DFT results

Q: What does r²SCAN+U+rVV10 give for CoZrBr6 (C2/c) (at 300 K)?
A: The phonon thermal conductivity (κ_ph) is 1.1 W/m·K, the κ_L (isotopically pure) is 1.1 W/m·K, the lattice thermal conductivity at a grain size of 100 nm is 0.91 W/m·K, the lattice thermal diffusivity is 0.80 mm²/s, the heat capacity at constant volume (C_v) is 1.38 MJ/(m³ K) and the anharmonic phonon linewidth as a percentage of phonon frequency (weighted by heat capacity) is 4.1.

Q: What does r²SCAN+rVV10 give for LuHCl (R-3m)?
A: The first-neighbor distance r(Lu–H) is 2.11 Å and the first-neighbor distance r(Lu–Cl) is 2.67 Å.

Q: What does HSE06 + spin-orbit coupling give for p-type transport in GaInS3TeZn (P1)?
A: The 600 K Seebeck coefficient when doped to 1e+18 carriers per cubic centimeter is 681 μV/K, the 600 K Seebeck coefficient when doped to 1e+19 carriers per cubic centimeter is 484 μV/K, the 600 K Seebeck coefficient when doped to 1e+20 carriers per cubic centimeter is 292 μV/K and the 600 K Seebeck coefficient when doped to 1e+21 carriers per cubic centimeter is 124 μV/K.

Task: estimate the DFT (r2SCAN) result for B2 GaNi.
Answer: intraband plasma frequency Ω_p 7.4 eV, root mean square electron velocity on the Fermi surface 0.79 ×10⁶ m/s, electron–phonon coupling-weighted log-average phonon energy ħω_log 13 meV, ħω̄_2 15 meV, λ⟨(ħω)²⟩ 110 meV² and energy below which phonons contribute 50% of the EPC constant λ 13 meV

Task: estimate the PBEsol+U result for niobium dioxide (NbO2) (P2_1/c).
Answer: low-frequency dielectric constant 16
In the lab, NbO2 (low-temperature tetragonal, I41/a) shows a static permittivity of 17.5 (along c, 298 K, IR reflectance oscillator fit).

Task: estimate the DFT (r2SCAN) result for Ba2LuNbO6 (Fm-3m).
Answer: V/N 15 Å³/atom

Q: What does DFT (r2SCAN) give for AlCr4S8 (F-43m) (at 600 K)?
A: The median mean free path (MFP) of heat-conducting phonons is 18 nm, the median heat-carrier speed is 2.9 km/s and the thermal-conductivity-weighted median phonon lifetime is 5.6 ps.

Task: estimate the DFT (r2SCAN) result for ZnAl2Te2Se2 (P1) (remark: signs depend on the cell's orientation).
Answer: second-harmonic generation coefficient d12 -2.57 pm/V, second-harmonic generation coefficient d13 2.41 pm/V, second-harmonic generation coefficient d33 -1.53 pm/V and second-harmonic generation coefficient d16 0.28 pm/V

Q: What does r²SCAN+rVV10 give for BaSrMnS3 (Pnma) (remark: without LO-TO splitting)?
A: The maximum zone-center phonon frequency (no LO-TO splitting) is 343 cm-1.

Q: What does r²SCAN+rVV10 give for Bi2Sb2Se3Te3 (R3m)?
A: The per-axis rms displacement of Bi atoms from equilibrium at 0 K is 0.038 Å, the per-axis rms displacement of Sb atoms from equilibrium at 0 K is 0.044 Å, the per-axis rms displacement of Te atoms from equilibrium at 0 K is 0.041 Å and the per-axis rms displacement of Se atoms from equilibrium at 0 K is 0.046 Å.

Task: estimate the DFT (r2SCAN) result for 6H-Ba3EuO9Ru2 (T = 300 K).
Answer: third-order anharmonic force in classically sampled thermal configurations as a percent of the harmonic force 18, percentage share of four-phonon interactions in the scattering of heat-conducting phonons 17 and percentage contribution of tunneling to thermal conductivity 33

Q: What does hybrid DFT (HSE06) give for Lu2MoO6 (C2/c)?
A: The clamped-ion dielectric permittivity ε(∞) is 4.24, the index of refraction (n) is 2.06, the refractive index anisotropy (Δn) is 0.076, the below-bandgap Fresnel reflectance is 0.120 and the electronic polarizability volume is 13.6 Å³ per formula unit.